Q: What does r2SCAN+rVV10 give for the etch step (*O)3GeF + H2O(g) → (*O)2GeF(OH) + *OH (H2O breaking the Ge-O back bond; Ge in place of the reacting Si atom) on hydroxylated α-cristobalite SiO2(101) (4.9 OH/nm², single silanols) (in-plane cell area of 1.63 nm²)?
A: The highest occupied level of the slab (before the step, relative to vacuum) is -8.28 eV, the lowest unoccupied level of the slab (before the step, relative to vacuum) is -1.99 eV and the change in the cell's outward dipole (at the transition state, from the surface before the step) is 0.13 e Å.

Task: estimate the r2SCAN+rVV10 on rev-vdW-DF2 geometries result for an ordered monolayer of the sulfonic acid C18H38O3S (R-SO3H → RSO3* + ½ H2, R = octadecyl) on bare Cu(100) surface (remark: this kind of calculation missed its lab check).
Answer: packing density with the lowest energy per molecule (out of 3.94, 4.51 and 5.26) 4.51 molecules/nm²

Task: estimate the rev-vdW-DF2 result for the band of the antisymmetric Si-C stretch of CH3 bonded to Si (mixed with the rock of CH3 bonded to Si; 2 modes per cell) at the reacting site after the step O-H* + SiMe3Cl → O-SiMe3* + HCl on hydroxylated α-Al2O3(0001) with a bridging OH density of 15.3 nm⁻² (simulation cell of 1.4 nm²) (remark: not checked against measurements; the product may have lower forms).
Answer: infrared intensity (per cell, field normal to the surface) 0.5 km/mol

Task: estimate the r2SCAN+rVV10 result for the reaction Si-OH + HCl → Si-Cl + H2O of one molecule with one Si-OH bond in amorphous SiO2 with one OH group per six Si atoms (Si36O75H6 model) (cleavage of one 1.61 Å bond chosen for a low-lying transition state, between an attacked Si bonded to 4 O and a leaving O bonded to 1 H and 1 Si with a bond angle of 125°) (remark: barely checked against measurements; the glass is a bond-switching model; probably about 0.2 eV too low, to judge by coupled cluster on molecules; the highest of 2 saddles).
Answer: transition-state energy (relative to the free gas and the empty glass) 0.59 eV and activation barrier (from the molecule's lowest state beside the bond) 0.91 eV

Q: What does vdW-DF2 give for RuCpEt(CO)2 adsorbed on Ru(0001), with a quarter layer of O in hcp hollows (2×2) (coverage 0.99 per nm², reacted: split into RuC7H5O2 (on Ru) and C2H5 (on Ru), 1 Ru-C bond opened) (remark: not checked against measurements; other products may be lower)?
A: The reactive adsorption energy from the gas (negative if exothermic) is -1.03 eV.

Q: What does transition-state theory on HSE06-D3(BJ)//r2SCAN+rVV10 give for the reaction N-H* + HfCp(NMe2)3 → N-Hf(C5H5)(NMe2)2* + HNMe2 (HfCp(NMe2)3 = (cyclopentadienyl)tris(dimethylamido)hafnium) on AlN(0001) surface terminated by NH2 on three quarters of the top Al and by NH3 on the remaining quarter (1.00 nm² surface unit cell, gas-phase pressure of 10 Pa) (remark: r2SCAN+rVV10 missed its lab check on sticking probabilities; an upper limit; the final products' energy is unknown; the polar slab has an unscreened field; the product isn't quite the equation's)?
A: The log10 of the net rate per site in s⁻¹, ignoring competing reactions (150 °C) is -21.1, the log10 of the net rate per site in s⁻¹, ignoring competing reactions (250 °C) is -17.9, the log10 of the net rate per site in s⁻¹, ignoring competing reactions (350 °C) is -15.7 and the log10 of the net rate per site in s⁻¹, ignoring competing reactions (450 °C) is -14.1.

Q: What does r2SCAN-D4//ωB97X-D3(BJ) give for the gas-phase dissociative electron attachment e⁻ + Nb(NtBu)Br → NbBr⁻ + NtBu (remark: not checked against measurements; a ground state's spin is unsure)?
A: The thermochemical threshold energy at 0 K is 4.04 eV.

Task: estimate the optB88-vdW//rev-vdW-DF2 result for splitting of Ir(CH3)F5* into IrF5* + CH3* on the mixed aluminum/iridium-terminated IrAl(110) surface (remark: the same calculation in rev-vdW-DF2 missed its lab check; only an estimate, as no saddle converged).
Answer: activation barrier from the adsorbed reactant 1.13 eV

Q: What does rev-vdW-DF2 give for the dissociation of adsorbed CH3 into adsorbed CH2 and H on Mo(321)?
A: The C-H distance in the transition state (breaking bond) is 1.53 Å, the magnitude of the transition state's imaginary frequency (rigid slab) is 971 cm-1, the net Bader charge on the adsorbate in the transition state is -0.81 e and the zero-point correction to the forward barrier is -0.15 eV.

Task: estimate the LDA on r2SCAN geometries result for slip by 1/6[11-2] on (111) in InAs [F-43m] (in the glide set, under 3% tensile strain along the plane's normal, counting the work against that constant stress) (remark: not checked against measurements).
Answer: unstable stacking fault energy (relaxed only along the normal) 992 mJ/m² and fault energy after the whole slip (relaxed only along the normal) 34.7 mJ/m²

Task: estimate the optB88-vdW//rev-vdW-DF2 result for NH3_ad → NH2_ad + H_ad on IrSi (011) (Si-terminated, axes b < a < c) (remark: the same calculation in rev-vdW-DF2 missed its lab check).
Answer: activation barrier from the adsorbed reactant 0.77 eV and energy of the transition state relative to the gas-phase reactant -0.44 eV

Task: estimate the HSE06 on r2SCAN geometries result for an O atom (bonded to 1 Ga and 2 Zn; 3.33 Å from the defect) at an O vacancy (charge 0; the missing O was bonded to 3 Ga; nearest metals Ga at 1.4 Å, Ga at 1.6 Å, Ga at 3.3 Å, Zn at 3.3 Å and Zn at 3.3 Å) in In-Ga-Zn oxide (amorphous, 1:3:2 metal atomic ratio) (remark: such values missed their lab check; a learned potential made the glass).
Answer: quadrupole coupling C_Q of ¹⁷O 4.63 MHz

Q: What does DFT-LDA give for wurtzite Al0.83Sc0.17N with In on 8.33% of the cation sites (stress-free, one quasi-random Al36Sc8In4N48 cell)?
A: The static permittivity perpendicular to c (at fixed strain) is 9.26 and the static permittivity along c (at fixed strain) is 11.58.

Q: What does HISS give for a substitutional nitrogen impurity (N_O) in amorphous In-Ga-Zn-O of composition In:Ga:Zn = 1:1:2 (mean across sites, E_F at CBM, reservoirs ½N2 and ½O2) (remark: a learned potential made the glass; not checked against measurements, and a related check on crystals missed)?
A: The formation energy (charge +1) is 6.40 eV and the formation energy (charge -1) is 3.47 eV.

Q: What does RPBE//rev-vdW-DF2 give for the reaction Al(CH3CH(CH2)CH3)2(CH3O)* → Al(CH3CH(CH2)CH3)2* + CH3O* on Al-terminated Al3Ta(110)?
A: The energy of the transition state relative to the gas-phase reactant is 0.04 eV.

Task: estimate the PBEsol on r2SCAN+rVV10 geometries result for a substrate-free Hf0.5Zr0.5O2 film 8 cation layers thick, cut parallel to the (-101) plane of the monoclinic P21/c crystal (Hf and Zr ordered in alternating planes, 1 × (O → 2 F) per face per 35 Å² surface cell) (remark: not checked against measurements).
Answer: surface energy (mean of both faces, relative to the crystal and free HF and H2O at 0 K) 0.25 J/m2, energy relative to the bulk monoclinic (P21/c) phase and free HF and H2O at 0 K 68.6 meV per cation, energy change from the bare film (per O replaced by 2 F, taking up HF and giving off H2O, negative if favorable) -2.519 eV and magnitude of the difference between its faces' vacuum levels 0.00 eV

Task: estimate the RPBE result for a 2-atom Co cluster on TiN(111), with a full layer of O in the places of the next N (lowest form found, unreacted with the surface) (remark: the same calculation in r2SCAN+rVV10 missed its lab check; its magnetic state differs between methods; an idealized termination).
Answer: binding energy per atom against isolated adatoms (positive if bound) -0.17 eV, energy to detach one atom as an isolated adatom -0.35 eV, energy per atom relative to the bulk metal 2.45 eV and binding energy per atom against free atoms (positive if bound) 1.90 eV

Task: estimate the binary-encounter-Bethe (BEB) theory on Hartree-Fock orbitals with an ωB97M-V threshold result for gaseous TeHF (name: fluorohydridotellurium) (remark: not checked against measurements).
Answer: total electron-impact ionization cross section at 70 eV 5.91 Å², total electron-impact ionization cross section at 100 eV 5.67 Å², total electron-impact ionization cross section at 200 eV 4.46 Å², total electron-impact ionization cross section at 500 eV 2.62 Å² and total electron-impact ionization cross section at 1000 eV 1.59 Å²

Q: What does B2GP-PLYP-D3(BJ)//ωB97X-D3(BJ) give for the gas-phase dissociative ionization e⁻ + AlMe2(CH2SiMe3) → AlMe2 + CH2SiMe3⁺ (rearranged) + 2 e⁻ (remark: not checked against measurements)?
A: The thermochemical threshold energy at 0 K is 10.02 eV.

Task: estimate the transition-state theory on rev-vdW-DF2//r2SCAN+rVV10 result for the etch step *CoI + *I → CoI2(g) (the Co is an adatom, and takes I from the terrace) on Co(0001) whose terrace holds 1.2 I atoms per nm² (cell area 0.84 nm²) (remark: not checked against measurements; the products lie above the transition state).
Answer: log10 of the rate constant of crossing the barrier in s⁻¹ (25 °C) 10.9, log10 of the rate constant of crossing the barrier in s⁻¹ (250 °C) 11.4 and log10 of the rate constant of crossing the barrier in s⁻¹ (600 °C) 11.7

Q: What does harmonic transition-state theory on r2SCAN+rVV10//rev-vdW-DF2 give for CNH(ads) → CN(ads) + H(ads) on hexagonal MoSi2(10-11) (Si termination) (remark: the same calculation in rev-vdW-DF2 missed its lab check on barriers; the surface itself rearranges)?
A: The log10 of the backward rate constant in s⁻¹ (300 °C, per site at unit coverages) is 1.0.

Task: estimate the rev-vdW-DF2//r2SCAN+rVV10 result for GaEt3 adsorbed on fluorinated monoclinic HfO2(-111), with 18.3 F per nm² (coverage 0.76 × 10¹⁴ cm⁻², molecular state) (remark: not checked against measurements; the surface is metastable, as it has a lower form).
Answer: adsorption energy (negative if bound) -0.59 eV

Task: estimate the PBE0-D3(BJ) result for the gas-phase reaction SnMe2(NMe2)2 → SnMe2(NMe2) + NMe2 (remark: not checked against measurements).
Answer: bond dissociation enthalpy at 298 K 234.7 kJ/mol and reaction entropy at 298 K and 1 bar 190 J/(mol K)

Task: estimate the HSE result for substitutional Re on the In site in cubic In2O3 (lowest-energy configuration for each charge state) (remark: its two charges lie on unlike sites or axes; not checked against measurements).
Answer: transition level above valence band (+2/+1) 2.00 eV, pressure coefficient of the transition level's height above the valence band (+2/+1) -7 meV/GPa and pressure coefficient of the transition level's depth below the conduction band (+2/+1) 44 meV/GPa